Computed values

r2SCAN+D3(BJ)-ATM predicts that a neutral K interstitial in rhombohedral Br6 Cd1 K4 in No. 167 (supercell of 44 atoms) has a net spin moment of the cell of 1 μB and a largest spin moment on one atom of 0.436 μB.

DFT-r2SCAN predicts that Au-site Sc in δ-AuSn (1-in-16 replacement) (remark: doubtful) has a substitution energy of -0.5 eV.